Simulation summary

When Ba2BiCoO5 in P21/c is calculated with r2SCAN+U, the ρ is 6.91 g cm⁻³.

We ran r2SCAN on SrN2 in C2/c and found that its ρ is 4.16 g cm⁻³, its decomposition energy (negative if stable) is 10 meV atom⁻¹, its crystal binding energy relative to isolated atoms is 4.44 eV atom⁻¹ and its N(E_F) is 0.15 per eV per atom.

When scandium indium nitride (Sc2InN2) in #71 is calculated with r2SCAN, the total magnetic moment per atom is 0.00 μB per atom.

We ran r2SCAN+rVV10 on CuZrSbO5 in #36 and found that its atomic volume is 13.3 A^3/atom.

When RhHfO4 in P21/m is calculated with r2SCAN, the atomic volume is 12.7 A^3/atom.

We ran r2SCAN on the (100) surface of barium technetium oxide (BaTcO3) in #221 and found that its specific surface energy is 1.29 J m⁻².

We ran r2SCAN+rVV10 on tantalum molybdenum selenide (TaMoSe4) in #59 and found that its total magnetic moment per atom is 0.00 μB per atom.

We ran r2SCAN on indium silicide (In7Si) in #229 and found that its formation energy is 0.20 eV atom⁻¹.

We ran a learned potential, on a structure that the potential relaxed and DFT didn't on LiHgAs in Pnma and found that its volume of the MLFF-optimized structure without DFT optimization is 20.68 A^3/atom, its ΔE_f with both energy and relaxation from an ML potential instead of DFT is -0.360 eV atom⁻¹ and its machine-learned force field energy above the hull of competing phases (MLFF-optimised geometry, not optimised by DFT) is 30 meV atom⁻¹.

When BiIr2O7 in Pmm2 is calculated with r2SCAN+rVV10 (remark: the magnetic order is undecided), the total magnetic moment per atom is 0.10 μB per atom.

When iron scandium tantalum sulfide (FeSc2TaS6) in #149 is calculated with r2SCAN+rVV10, the atomic volume is 19.5 A^3/atom.

We ran r2SCAN on strontium calcium gold arsenide (SrCaAu2As2) in #164 and found that its bulk modulus K is 66 GPa.

When copper palladium oxide (CuPdO2) in #53 is calculated with r2SCAN+U, the ρ is 7.23 g cm⁻³ and the decomposition energy (negative if stable) is -38 meV atom⁻¹.

When scheelite-type ScVO4 in #88 is calculated with r2SCAN, the total magnetic moment per atom is 0.00 μB per atom.

We ran r2SCAN on barium molybdenum oxide (BaMo2O6) in #2 and found that its ρ is 5.27 g cm⁻³, its decomposition energy (negative if stable) is 69 meV atom⁻¹, its crystal binding energy relative to isolated atoms is 5.85 eV atom⁻¹ and its N(E_F) is 0.06 per eV per atom.

We ran r2SCAN on the Nb-Ga compound Nb5Ga3 in #140 and found that its ρ is 8.32 g cm⁻³, its decomposition energy (negative if stable) is 10 meV atom⁻¹, its crystal binding energy relative to isolated atoms is 5.50 eV atom⁻¹ and its N(E_F) is 0.52 per eV per atom.